Calculated properties

With r2SCAN+rVV10, we obtain for a neutral Se vacancy in beta-InSe (P63/mmc) (Se-rich) a defect formation energy (no ionic relaxation) of 3.06 eV and a net moment change of 0.0 μ_B.